DFT results

A 2D sheet of W2MoS6 (+1% equibiaxial in-plane strain) was studied in PBEsol (remark: doubtful), where its hole mass (harmonic mean over directions) equals 2.705 m_e.

Mg3Zn5S8 (Pm) (-1% biaxial strain in the (100) plane) was studied in LDA, where its hole mass (harmonic mean over directions) equals 0.487 m_e, its energy relative to the unstrained cell equals 1.620 meV/atom and its mean in-plane stress, positive in tension equals -1.210 GPa.

Al2TaNbO8 (Pnc2) was studied in r2SCAN, where its hole mass (harmonic mean over directions) equals 1.494 m_e.

Within RPBE+D3(BJ), K6ZnTe4 (P6_3mc) is found to have a hole mass (harmonic mean over directions) of 0.828 m_e.

Within PBE, scandium aluminate (ScAlO3) (R3c) (uniaxial [11-20] strain of +1.2%) is found to have a hole mass (harmonic mean over directions) of 1.074 m_e, an energy relative to the unstrained cell of 1.160 meV/atom and a uniaxial stress, positive in tension of 3.294 GPa.

Within PBE, WMo3S6Se2 (Cm) (+4.5% biaxial strain in the (100) plane, other dimensions held) (remark: doubtful: the gap is so narrow that the bands may be inverted) is found to have a hole mass (harmonic mean over directions) of 0.685 m_e.

Within PBEsol, SnSiO4 (F-43m) (keeping the GeSiO4 lattice) (remark: doubtful) is found to have a hole mass (harmonic mean over directions) of 3.390 m_e.

PbSrZr2O6 (Fm-3m) was studied in PBEsol (remark: doubtful), where its hole mass (harmonic mean over directions) equals 1.436 m_e.

Within r2SCAN, Cd5S3Se2 (Cm) is found to have a hole mass (harmonic mean over directions) of 0.307 m_e.

Within PBE, ScNbO4 (P-4m2) is found to have a hole mass (harmonic mean over directions) of 1.294 m_e.

Within PBE+D3(BJ), SrPbSbI (Pmm2) (keeping the SrPbAsI lattice) is found to have a hole mass (harmonic mean over directions) of 0.650 m_e.

Within r2SCAN, Sr2ZnWO6 (Fm-3m) (at 2 GPa) (remark: doubtful) is found to have a hole mass (harmonic mean over directions) of 0.692 m_e.

InAl2N3 (Cmc2_1) ((001) plane strained biaxially by -1%) was studied in GLLB-SC, where its hole mass (harmonic mean over directions) equals 0.749 m_e.

InSc2BN4 (I-4m2) was studied in PBE, where its hole mass (harmonic mean over directions) equals 0.518 m_e.

Ba3SrTa2O9 (P-3m1) (+1% biaxial strain in the (11-20) plane) was studied in PBEsol, where its hole mass (harmonic mean over directions) equals 1.562 m_e, its energy relative to the unstrained cell equals 1.545 meV/atom and its mean in-plane stress, positive in tension equals 1.749 GPa.

Within r2SCAN, TiSnS2Se2 (P3m1) is found to have a hole mass (harmonic mean over directions) of 0.202 m_e.

Rb3Na2Br5 (I4/mmm) ((001) plane strained biaxially by +1.5%) was studied in RPBE, where its hole mass (harmonic mean over directions) equals 2.198 m_e, its energy relative to the unstrained cell equals 1.521 meV/atom and its mean in-plane stress, positive in tension equals 0.381 GPa.

Within PBE, MgZn3O4 (Pm) (2 GPa) is found to have a hole mass (harmonic mean over directions) of 0.652 m_e.

diphosphorus trisulfide (P2S3) (Pnma) (keeping the P2Se3 lattice) was studied in PBE+D3(BJ) (remark: doubtful), where its hole mass (harmonic mean over directions) equals 0.522 m_e.

Within PBE+D3(BJ), Mo4SSe7 (P3m1) (biaxially strained by +1.6% in the (0001) plane, cell otherwise fixed) is found to have a hole mass (harmonic mean over directions) of 0.964 m_e, an energy relative to the unstrained cell of 6.660 meV/atom and a mean in-plane stress, positive in tension of 3.501 GPa.

Zn2GaAl3O8 (Cm) was studied in LDA (remark: doubtful), where its hole mass (harmonic mean over directions) equals 1.593 m_e.

As measured, unstrained SiC (alpha, wurtzite, P63mc) has a hole mass of 1 m_e (300 K). 51R-SiC (R3m) (+1.5% biaxial strain in the (0001) plane, other dimensions held) was studied in r2SCAN, where its hole mass (harmonic mean over directions) equals 0.508 m_e, its energy relative to the unstrained cell equals 8.758 meV/atom and its mean in-plane stress, positive in tension equals 8.883 GPa.

Within PBEsol, SrAl2HfO6 (P4/mmm) (keeping the BaAl2HfO6 lattice) (remark: doubtful) is found to have a hole mass (harmonic mean over directions) of 0.845 m_e.

Within PBEsol, CaGa2ZrO6 (R32) is found to have a hole mass (harmonic mean over directions) of 1.196 m_e.